When Y3InO (space group Pm-3m) is calculated with PET-OMAD-S (machine-learned potential), the arithmetic mean of the Voigt and Reuss shear moduli is 50.49 GPa, the Hill-averaged Young's modulus is 126.3 GPa, the elastic stiffness c11 is 147.3 GPa, the elastic stiffness c12 is 52.86 GPa, the elastic stiffness c44 is 52.80 GPa and the Poisson's ratio (Voigt–Reuss–Hill average) is 0.251.
When K2PbSnBi2 (space group P3m1) is calculated with DFT (LDA), the arithmetic mean of the Voigt and Reuss shear moduli is 13.30 GPa, the Hill-averaged Young's modulus is 33.42 GPa, the elastic stiffness c11 is 45.77 GPa, the elastic stiffness c12 is 17.94 GPa, the elastic stiffness c13 is 14.45 GPa and the elastic stiffness c33 is 28.10 GPa.